compound  space group  system  theory  remark  true stress at 57.5% tensile strain [GPa]  true stress at 60% tensile strain [GPa]  true stress at 62.5% tensile strain [GPa]  true stress at 65% tensile strain [GPa]  true stress at 67.5% tensile strain [GPa]  true stress at 70% tensile strain [GPa]
AlCo  Pm3̄m  uniaxial tension along [100] superimposed on a constant hydrostatic pressure of 4 GPa, other stress components relaxed, stress and strain relative to the hydrostatic state  RPBE  past the first instability in r2SCAN  43.7  44.0  44.0  43.8  43.4  42.7